Computed values

Formula, Space group, Case, Theory, Result
Ge₉C₅, "R3m, rhombohedral", -, DFT-PBEsol, average volume per atom 14.5 Å^3/atom
WSn, "I4/mmm, tetragonal", -, DFT (LDA), computed energy gap 0.00 eV
NiCuSb₂, "P3̄m1, trigonal", -1% biaxial strain in the (11-20) plane, CHGNet 0.3.0 (machine-learned potential), "E_strain 0.657 meV per atom; average in-plane normal stress (+ tensile, − compressive) -0.556 GPa"
K₄ZnSb₂, "R3̄m, rhombohedral", -1% biaxial strain in the (10-10) plane, DD-RSH-CAM, computed smallest direct gap 2.034 eV